DFT results

[PET-OMAD-S (machine-learned potential)] Cs2CaCdBi2 (P-4m2): elastic stiffness coefficient c44 = 6.73 GPa, ν_VRH = 0.253, longitudinal sound speed in the polycrystalline material = 2.185 km s⁻¹, speed of sound (shear waves, polycrystal) = 1.256 km s⁻¹, Debye temperature from elastic constants = 121.8 K